## Sr2NiGe (R3m), neutral Ni-on-Ge antisite, 28-atom cell
r2SCAN+rVV10 results
density of states within about 0.4 eV of the Fermi level: 0.836 states/eV per atom

## Bi2Se3O10 (C2/c, #15), As_O (site 4 of 5), substituted fraction x = 1/20
DFT (r2SCAN) results
calculated widest gap near the Fermi level: 1.072 eV
calculated gap between filled and empty levels: 1.072 eV

## Ta4Re2MoIr (Pmmm, #47)
DFT (PBEsol) results
volume: 16.0 Å³/atom

## Zr4BN3 (Pm-3m, #221), Va_N⁰, 32-atom supercell
hybrid DFT (HSE06) results
density of states within about 0.4 eV of the Fermi level: 0.251 states/eV per atom

## Hf3ZrC4 (P4/mmm), (110) surface, 11.6 Å film
DFT (r2SCAN) results
work function: 4.11 eV

## iron tetranitride (P-1, #2)
PBEsol+SOC results
net moment: 0.02 μB/atom

## Mg2STe (I-42d)
DFT (PBEsol) results
elastic constant C44: 22.02 GPa
Poisson's ratio (Hill average): 0.358
longitudinal speed of sound in a polycrystal: 4.556 km/s
transverse speed of sound in a polycrystal: 2.140 km/s
elastic Debye temperature: 237.9 K

## BiRu3O6 (R3)
r2SCAN+rVV10 results
density of states within about 0.4 eV of the Fermi level: 0.625 states/eV per atom

## VAu3 (0001) surface (P6_3/mmc, #194), 4.6 Å thick film
DFT (PBEsol) results
remark: not the ground state
surface energy: 1.18 J/m2

## TlHfS2Cl (001) surface (P2_1/m, #11), 8.4 Å thick film
MS1 results
ionization energy: 6.36 eV

## titanium(II) telluride (100) surface (Pnma, #62), 10.1 Å thick film
HISS+SOC results
ionization energy: 4.98 eV

## KCl3 (P-1), (001) surface, 7.6 Å film
hybrid DFT (HSE06) results
calculated smallest direct gap: 4.398 eV

## LuLi4Ag (P6/mmm, #191)
DFT (PBEsol) results
bulk modulus: 31 GPa

## TiTa2Ge2 (P4/mbm, #127)
hybrid DFT (HSE06) results
density of states within about 0.2 eV of the Fermi level: 0.228 states/eV per atom

## tritin tetraoxide (P2_1/c, #14), Na_Sn (3-fold site), substituted fraction x = 1/12
rVV10 results
substitution energy: 1.10 eV

## ordered Hf0.6Ti0.4Se2, 2D slab
DFT (r2SCAN) results
electron affinity: 5.38 eV